Simulation summary

At the DFT (r2SCAN) level, interfacial diffusion of Ge along the Ti-terminated Ir(111)–TiN(111) coincidence boundary (matched at 16:13 surface cells, rotated by 13.9°, TiN strained by 0.8% and 0.8%) (remark: this method missed its lab check; an idealized interface) shows an excess energy of Ge on a substitutional site over the most favorable Ge configuration there of 0.00 eV.